Simulation summary

wurtzite CdS in P63mc (+2.4% biaxial strain in the (11-20) plane, other dimensions held) was studied in Stillinger-Weber (force field), where its energy relative to the unstrained cell equals 13.00 meV/atom and its mean in-plane stress, positive in tension equals 3.354 GPa. Within SevenNet-0 (machine-learned potential), Rb2Sn2O5 in P4/mmm, no. 123 (+2.4% axial strain along [100] at fixed cross-section) is found to have an energy relative to the unstrained cell of 4.350 meV/atom and a uniaxial stress, positive in tension of 3.407 GPa. Within CHGNet 0.3.0 (machine-learned potential), TiN in P6_3/mmc, no. 194 (uniaxial strain ε = -1% along [11-20]) is found to have an energy relative to the unstrained cell of 0.502 meV/atom and a uniaxial stress, positive in tension of -1.968 GPa. Cs2CdPbBr6 in P4/mmm, no. 123 (under biaxial strain of +1.5% in the (100) plane) was studied in PBEsol, where its energy relative to the unstrained cell equals 2.757 meV/atom and its mean in-plane stress, positive in tension equals 0.793 GPa. HfTiO4 in C2/m (+1% biaxial strain in the (010) plane) was studied in r²SCAN+D3(BJ)-ATM, where its energy relative to the unstrained cell equals 2.824 meV/atom and its mean in-plane stress, positive in tension equals 3.453 GPa. TaNb3P4 in C2, no. 5 (under biaxial strain of +1.5% in the (010) plane) was studied in PBEsol, where its energy relative to the unstrained cell equals 8.077 meV/atom and its mean in-plane stress, positive in tension equals 5.743 GPa. YSc2AlN4 in C2, no. 5 (under biaxial strain of +1.5% in the (100) plane) was studied in PET-MAD-S 1.6 (machine-learned potential), where its energy relative to the unstrained cell equals 7.195 meV/atom and its mean in-plane stress, positive in tension equals 6.447 GPa. Within PBE, SnPb2SiGe4 in Amm2, no. 38 (under biaxial strain of -0.75% in the (010) plane) is found to have an energy relative to the unstrained cell of 0.933 meV/atom and a mean in-plane stress, positive in tension of -0.693 GPa. Within PBE+D3, Ga4P3As in P-4m2, no. 115 (under biaxial strain of -2.4% in the (001) plane) is found to have an energy relative to the unstrained cell of 10.26 meV/atom and a mean in-plane stress, positive in tension of -3.299 GPa. Within PBE, Na3H6TaO7 in R3 (+0.8% biaxial strain in the (0001) plane) is found to have an energy relative to the unstrained cell of 0.159 meV/atom and a mean in-plane stress, positive in tension of 0.549 GPa. Within RPBE, α-LiAlO2 in R-3m, no. 166 (uniaxial strain ε = -1.5% along [0001]) is found to have an energy relative to the unstrained cell of 1.462 meV/atom and a uniaxial stress, positive in tension of -3.692 GPa. Within SevenNet-l3i5 (machine-learned potential), CaMnPb2 in I-4m2 (+2% biaxial strain in the (001) plane, other dimensions held) is found to have an energy relative to the unstrained cell of 6.280 meV/atom and a mean in-plane stress, positive in tension of 1.813 GPa. Within MACE-MPA-0 (machine-learned potential), GaAlO3 in R3c, no. 161 (uniaxial strain ε = +1% along [1-100]) is found to have an energy relative to the unstrained cell of 0.910 meV/atom and a uniaxial stress, positive in tension of 3.114 GPa. In8P3As5 in Pm, no. 6 (under biaxial strain of -1% in the (001) plane) was studied in PBEsol, where its energy relative to the unstrained cell equals 2.110 meV/atom and its mean in-plane stress, positive in tension equals -1.253 GPa. ScAlGa6O12 in P1, no. 1 (+1.5% biaxial (001) strain at constant perpendicular cell length) was studied in PBE, where its energy relative to the unstrained cell equals 5.135 meV/atom and its mean in-plane stress, positive in tension equals 4.867 GPa. Within PBEsol, Na4AgF3Br2 in Immm, no. 71 (uniaxial strain ε = +2% along [010]) is found to have an energy relative to the unstrained cell of 0.942 meV/atom and a uniaxial stress, positive in tension of 0.800 GPa.